Crystal, Space group, Case, Method, Remark, Result
La2SiO5, C2/c, "Cl on O's site, site 4e at 0 0.25 0.25, in the growth that favours it most", r²SCAN with HSE06 band edges, further charges may be stable, formation energy with Fermi level at valence band top (charge +1) -2.33 eV
thoreaulite (SnTa2O6), -, "Sn interstitial, at the chemical potential limit most favorable to the defect", r²SCAN with HSE06 band edges, further charges may be stable, formation energy with Fermi level at valence band top (charge +4) -3.40 eV; formation energy with Fermi level at valence band top (charge +3) -1.98 eV; formation energy with Fermi level at valence band top (charge +2) -0.54 eV
tetragonal B24 C1 Mg2, P-4n2, "vacant C site, at the chemical potential limit most favorable to the defect", r²SCAN with HSE06 band edges, further charges may be stable, formation energy with Fermi level at valence band top (charge +2) 1.35 eV; formation energy with Fermi level at valence band top (charge +1) 2.33 eV; formation energy with Fermi level at valence band top (charge 0) 3.23 eV; formation energy with Fermi level at valence band top (charge -1) 4.29 eV; formation energy with Fermi level at valence band top (charge -2) 6.77 eV; formation energy with Fermi level at valence band top (charge -3) 9.17 eV
orthorhombic Ca3 Mg1 O4, Cmmm, "Ca on the Mg site, at the chemical potential limit most favorable to the defect", r²SCAN with HSE06 band edges, "Its formation energy is below zero at every Fermi level, so either the crystal takes up this defect in bulk, or a competing phase that would limit it isn't listed", formation energy with Fermi level at valence band top (charge 0) -0.48 eV